First-principles data

SevenNet-0+D3(BJ) (machine-learned potential) predicts that monoclinic InAlO3 [C2/m, #12] has a formation energy of -2.4 eV per atom.